Simulation summary

At the HSE06 at r2SCAN's lattice level, F on C's site next to N on C's site in 4H-SiC (space group P63mc) (4H polytype, charge -1, C1 symmetry, atom: the defect's N, with 3 Si as neighbours) shows a single-atom (Einstein) wavenumber (stiffest axis, with all other atoms held) of 829 cm-1.